- RbGeVCl6(11-20) slab (P312), t_film = 6.5 Å: r²SCAN surface energy σ 0.04 J m⁻²
- Sc2GaAl3N6 (P4mm), Co substituting for Al (site 3 of 3), 1 in 12: OFR2 (remark: doubtful: it includes the strain energy of another functional's geometry) substitutional energy 2.92 eV
- ZrTiTa2N4 (Pmm2), hafnium substituting for zirconium (Hf_{Zr}), biaxially strained by -1% in the ordered crystal's own (001) plane, 1 out of 4: PET-MAD-S 1.6 (machine-learned potential) substitutional energy -0.07 eV
- KCeSe4 (P4/nbm), (100) surface, 6.3 Å film: GGA-PBEsol surface energy σ 0.56 J m⁻²
- YO2(010) slab (C2/m), t_film = 7.4 Å: HISS E_vac − E_CBM 1.02 eV
- ZrTiSi2Se2 (P4mm), neutral zirconium vacancy (V_{Zr}), calculated in a cell of 48 atoms: r²SCAN mean outward relaxation of the nearest neighbours around the defect -0.021 angstrom, maximum host-atom displacement 0.063 angstrom
- RhPd6Pt2 (Immm): GGA-PBEsol cell volume per atom 14.5 A^3/atom
- ScRu2Bi(110) slab (Fm-3m), t_film = 9.1 Å: r²SCAN surface energy σ 1.59 J m⁻²
- Nb3Au2, slab cut parallel to the (110) plane, roughly 10 Å in thickness, outermost Nb sites occupied by Ti: HSE (remark: doubtful) work function 4.27 eV
- La4In2O(100) slab (I4/mmm), t_film = 4.9 Å: HSE03 (remark: doubtful: it includes the strain energy of another functional's geometry) surface energy σ 0.80 J m⁻²
- SrAuP (P63/mmc), Pb substituting for Au, 1 in 8: GGA-PBEsol substitutional energy 2.16 eV
- Sc7NiI12 (R-3), neutral iodine vacancy (V_{I}) (site 1 of 2), 40-site supercell, all Δμ = 0 relative to the elemental phases: HSE (remark: doubtful: it includes the strain energy of another functional's geometry) defect formation energy 3.29 eV
- ZrIrRhIn (I-4m2), Co substituting for Ir, 1 in 8: GGA-PBEsol substitutional energy 0.90 eV
- ZrTiMoPd(110) slab (F-43m), t_film = 4.5 Å: r²SCAN mean distance to the closest neighbouring atom 2.567 angstrom, distance between the top and bottom atomic planes of the slab 2.527 angstrom, minimum interatomic distance 2.502 angstrom
- La3Zn2 (I4/mmm), gadolinium substituting for lanthanum (Gd_{La}) (13-fold site), site fraction 1/15: GGA-PBEsol substitutional energy -0.02 eV
- BaGeAsP (I2_12_12_1): PBEsol+D3(BJ) cell volume per atom 25.6 A^3/atom
- Co2Cu5 (Immm): MEAM (force field) bulk modulus B 158 GPa
- BaSrGeSe4 (P21/m), Bi substituting for Ge, 1 in 4: MACE-MPA-0 (machine-learned potential) substitutional energy 1.24 eV
- theta-Al2O3, niobium substituting for aluminum (Nb_{Al}) (6-fold site), site fraction 1/12: GGA-PBEsol (remark: doubtful: differences from other cells or methods may come from unequal k-meshes, smearings or other settings) maximum local spin moment 1.050 μB
- YWN3 (Ama2): DFT-LDA (remark: doubtful: it includes the strain energy of another functional's geometry) ΔHf -1.52 eV atom⁻¹
- In3Si3PTe8 (P1), short dopant–dopant distance: HSE06+D3(BJ) (remark: doubtful: it includes the strain energy of another functional's geometry) defect pairing energy (negative when pairing is favourable) -0.005 eV
- YV6Sn6 (P6/mmm), bismuth substituting for tin (Bi_{Sn}) (6-fold site), site fraction 1/18: r²SCAN substitutional energy 0.75 eV
- Ti2ZrMoSe8 (C2/m): r²SCAN+rVV10 cell volume per atom 22.8 A^3/atom
- CdMn2Br6 (P-31m), 2D form, 2-layer: LAK ionization potential (IP) 6.70 eV
- Sc5GaN6(010) slab (C2/m), t_film = 4.7 Å: GGA-PBEsol surface energy σ 3.16 J m⁻²
- Cs2SnHg2Te4(010) slab (C2/m), t_film = 9.4 Å: sX-LDA calculated Eg^dir 1.121 eV
- Zr2Sn3S5Se5 (Cm), 2D form, 1 monolayer: DFT-LDA (remark: doubtful: the gap is so narrow that the bands may be crossed or inverted) calculated Eg^dir 0.554 eV
- FeCo2Ni(11-20) slab (R3m), t_film = 6.2 Å: r²SCAN surface energy σ 2.48 J m⁻²
- Ba2Pd4SnSb3 (P-4m2), neutral antimony vacancy (V_{Sb}) (4-fold site), 30-site supercell, all Δμ = 0 relative to the elemental phases: N12 (remark: doubtful: it includes the strain energy of another functional's geometry) defect formation energy 2.23 eV
- ZrTiPt2Si2(010) slab (Pmc2_1), t_film = 7.4 Å: r²SCAN+SOC (remark: doubtful: it includes the strain energy of another functional's geometry) surface energy σ 2.32 J m⁻²
- Cs2PdHgCl6(100) slab (I4/mmm), t_film = 14.8 Å: HSE03 ionization potential (IP) 6.92 eV
- Cu2ZnI4(101) slab (I-42m), t_film = 15.9 Å: r²SCAN+D3(BJ)-ATM E_vac − E_CBM 2.97 eV